Computed values

ωB97M-V//ωB97X-D3(BJ) run on gaseous RuH4F finished: ground-state spin multiplicity = 2